[HSE06 on r²SCAN geometries] amorphous indium gallium oxide with an atomic In:Ga ratio of 1:5, O atom (bonded to 1 In and 3 Ga; to 3 Ga without the defect; 2.76 Å from the defect) at interstitial H (charge -1; as a hydroxyl; nearest metals In at 2.5 Å, Ga at 2.6 Å, Ga at 2.6 Å, In at 3.0 Å and Ga at 3.2 Å) (remark: such values missed their lab check; a learned potential made the glass; metals trap two of the electrons, and in HSE06 such forms are almost never as stable as charge +1): quadrupole coupling C_Q of ¹⁷O = -3.43 MHz
[DFT (r2SCAN)] amorphous multicomponent oxide with In, Ga and Zn cations in a mole ratio of 3:2:1, 13 non-hydroxyl O atoms (those within 4 Å of the defect) at interstitial H (charge -1; as a hydroxyl; nearest metals In at 2.5 Å, In at 2.6 Å, Ga at 2.6 Å, In at 2.6 Å and In at 2.8 Å) (remark: not checked against measurements; a learned potential made the glass; it may ionize in a larger cell; metals trap two of the electrons, and in HSE06 such forms are almost never as stable as charge +1; without the cell's charged background, about 0.2 eV higher per unit of positive charge): mean initial-state O 1s binding-energy shift (relative to the same atoms without the defect) = -0.08 eV